{"formula": "unsupported 5-cation-layer Hf0.5Zr0.5O2 (-111) slab cleaved from the monoclinic P21/c phase", "case": "Hf and Zr in alternate planes, 2×1 cell, bare", "xc": "r²SCAN+rVV10", "remark": "not checked against measurements", "surface stress σs parallel to the 13.45 Å side of the cell (+ tensile, − compressive) [N/m]": 3.76, "surface stress component perpendicular to the 13.45 Å axis (positive in tension) [N/m]": 2.30, "magnitude of the shear component of the surface stress along the 13.45 Å axis [N/m]": 0.13}